HSE06 run on Ba2Al6O11 (Pnnm) finished: high-frequency dielectric constant = 2.94, n = 1.71, Δn = 0.019, sub-bandgap reflectance = 0.069, electronic polarizability = 22.3 Å³ per formula unit
HSE06 run on AgAlGeTe4 (I-4) finished: high-frequency dielectric constant = 9.16, n = 3.03, Δn = 0.047, sub-bandgap reflectance = 0.253, electronic polarizability = 37.8 Å³ per formula unit
r2SCAN run on Ba2CaWO6 (C2/m) finished: high-frequency dielectric constant = 4.17, ionic part of the relative permittivity = 22.0, n = 2.04, Δn = 0.008, sub-bandgap reflectance = 0.117, electronic polarizability = 18.2 Å³ per formula unit
HSE06 run on CdGaSbSe (R3m) finished: high-frequency dielectric constant = 9.33, n = 3.05, Δn = 0.150, sub-bandgap reflectance = 0.257, electronic polarizability = 19.9 Å³ per formula unit
r2SCAN run on ScNbCo2Sb2 (Pmn21) finished: high-frequency dielectric constant = 17.9, ionic part of the relative permittivity = 9.50, n = 4.23, Δn = 0.009, sub-bandgap reflectance = 0.381, electronic polarizability = 21.7 Å³ per formula unit
HSE06 run on MgCrSF5 (P-1) finished: high-frequency dielectric constant = 2.96, n = 1.72, Δn = 0.425, sub-bandgap reflectance = 0.070, electronic polarizability = 10.3 Å³ per formula unit
r2SCAN run on Bi2O2(SO3) (P1) finished: high-frequency dielectric constant = 5.10, ionic part of the relative permittivity = 28.8, n = 2.26, Δn = 0.169, sub-bandgap reflectance = 0.149, electronic polarizability = 16.0 Å³ per formula unit
HSE06 run on AuAsF6 (Ia-3) finished: high-frequency dielectric constant = 2.46, n = 1.57, Δn = 0.000, sub-bandgap reflectance = 0.049, electronic polarizability = 8.40 Å³ per formula unit
HSE06 run on Ba2Co(PO4)2 (P21/c) finished: high-frequency dielectric constant = 2.83, n = 1.68, Δn = 0.020, sub-bandgap reflectance = 0.065, electronic polarizability = 17.3 Å³ per formula unit
HSE06 run on NaMnZr2F11 (C2/m) finished: high-frequency dielectric constant = 2.11, n = 1.45, Δn = 0.014, sub-bandgap reflectance = 0.034, electronic polarizability = 14.3 Å³ per formula unit
HSE06 run on C22H24CuN4O4 (P-1) finished: high-frequency dielectric constant = 2.69, n = 1.64, Δn = 0.226, sub-bandgap reflectance = 0.059, electronic polarizability = 42.8 Å³ per formula unit
HSE06 run on CaIrF6 (R-3) finished: high-frequency dielectric constant = 2.28, n = 1.51, Δn = 0.018, sub-bandgap reflectance = 0.041, electronic polarizability = 8.54 Å³ per formula unit
HSE06 run on K3ReO2(CN)4 (P-1) finished: high-frequency dielectric constant = 2.44, n = 1.56, Δn = 0.095, sub-bandgap reflectance = 0.048, electronic polarizability = 20.7 Å³ per formula unit
HSE06 run on Ca3Ga2Ge3O12 (Ia-3d) finished: high-frequency dielectric constant = 3.35, n = 1.83, Δn = 0.000, sub-bandgap reflectance = 0.086, electronic polarizability = 24.1 Å³ per formula unit; vs experiment: refractive index 1.846 (at 589 nm)
r2SCAN run on K2Zn(NH2)4 (P-1) finished: high-frequency dielectric constant = 2.65, ionic part of the relative permittivity = 2.95, n = 1.63, Δn = 0.086, sub-bandgap reflectance = 0.057, electronic polarizability = 14.2 Å³ per formula unit
r2SCAN+U and HSE06 run on BaMnIrO6 (P312) finished: high-frequency dielectric constant = 5.74, ionic part of the relative permittivity = 9.52, n = 2.40, Δn = 0.694, sub-bandgap reflectance = 0.169, electronic polarizability = 19.0 Å³ per formula unit